Computed values

cubic PdGa (space group P2_13), nonmagnetic calculation
functional: r2SCAN
mass density: 9.91 g cm⁻³
crystal binding energy relative to isolated atoms: 4.13 eV atom⁻¹
density of states at the Fermi energy: 0.264 per eV per atom

tetragonal LaMnPN (space group P4/nmm)
functional: r2SCAN
mass density: 5.20 g cm⁻³
energy above the convex hull of competing phases: 315 meV per atom
crystal binding energy relative to isolated atoms: 4.78 eV atom⁻¹
density of states at the Fermi energy: 0.66 per eV per atom

orthorhombic CdGaPS (space group Pca2_1)
functional: r2SCAN
mass density: 4.51 g cm⁻³
energy above the convex hull of competing phases: 29 meV per atom
crystal binding energy relative to isolated atoms: 3.20 eV atom⁻¹

rock-salt NbC
functional: r2SCAN
mass density: 7.74 g cm⁻³
energy above the convex hull of competing phases: 7 meV per atom
crystal binding energy relative to isolated atoms: 7.66 eV atom⁻¹
density of states at the Fermi energy: 0.35 per eV per atom
experimental value: density = 7.8 g/cm³ (fcc, pyrolytic deposit), cohesive energy = 8.17 eV per atom (cubic, atomization energy from thermochemical data at 298 K)

monoclinic ordered Ga0.25Al0.75N (space group Pm)
functional: r2SCAN
mass density: 4.03 g cm⁻³
energy above the convex hull of competing phases: 4 meV per atom
crystal binding energy relative to isolated atoms: 5.48 eV atom⁻¹

orthorhombic ScPtGe (space group Pnma)
functional: r2SCAN
mass density: 9.97 g cm⁻³
energy above the convex hull of competing phases: -90 meV per atom
crystal binding energy relative to isolated atoms: 5.68 eV atom⁻¹
density of states at the Fermi energy: 0.37 per eV per atom

orthorhombic ScHf2N2 (space group Immm)
functional: r2SCAN
mass density: 10.17 g cm⁻³
energy above the convex hull of competing phases: 128 meV per atom
crystal binding energy relative to isolated atoms: 6.86 eV atom⁻¹
density of states at the Fermi energy: 0.46 per eV per atom

tetragonal SrLa2Se4 (space group I-42d)
functional: r2SCAN
mass density: 5.87 g cm⁻³
energy above the convex hull of competing phases: -6 meV per atom
crystal binding energy relative to isolated atoms: 5.19 eV atom⁻¹